We ran r2SCAN on the (110) tetragonal CrMn2Co surface (space group P4/mmm, No. 123) (4.0 Å film) (remark: doubtful) and found that its calculated band gap is 0.0 eV.
When a film, in (110) orientation, of NiAlP (about 12 Å thick (on the ordered crystal's own axes), with Ga for the outermost Al) is calculated with PBEsol, the E_vac − EF is 4.7 eV.
We ran r2SCAN on Sc_{Al} in A15 Mo3Al (1 in 8) and found that its unit-cell parameter a is 4.970 angstrom, its mean dopant-site bond length (CN = 12) is 2.822 angstrom and its relative change in volume per atom is 1.265 %.
We ran PBEsol on a film, in (110) orientation, of Sc2ZnGa (about 9 Å thick, with In for the outermost Ga) and found that its density of states N(E) averaged over approximately EF ± 0.2 eV is 0.908 states/eV per atom.
When monoclinic In3GaSe2S2 (space group Cm, No. 8) is calculated with PET-MAD-S 1.6+D3(BJ) (machine-learned potential), the atomic volume is 25 Å³ per atom.
When a neutral Pd vacancy (site 2 of 2) in Mg4Pd3Au (space group R-3m) (32-atom cell) is calculated with r²SCAN+SOC, the density of states N(E) averaged over approximately EF ± 0.4 eV is 0.343 states/eV per atom.
We ran HSE06 on Mg_{Ag} in tetragonal AgGa6Sn (space group P4/mmm, No. 123) (1 in 4) (remark: doubtful: it includes the strain energy of another functional's geometry) and found that its substitutional energy is -0.5 eV.
We ran PET-OMat-S+D3(BJ) (machine-learned potential) on Te_{Se}^0 (site 1 of 4) in trigonal GaAlTeSe (space group P3m1, No. 156) (48-atom cell, from the pure elements) and found that its ΔEf is 0.4 eV.